Computed values

Compound	Space group	Case	Functional	Calculated minimum vertical band gap [eV]
Zn2CdMg2Te5	R3m	-	PBEsol0	2.759
SnMgPSb	I212121	-	r²SCAN	0.805
Ba3O2Se	P-3m1	constrained to the Ba3O2S lattice	B1WC	2.689
calcium titanate-type Al2MgO4	-	under uniaxial strain of +1% in the [001] direction	TM	5.222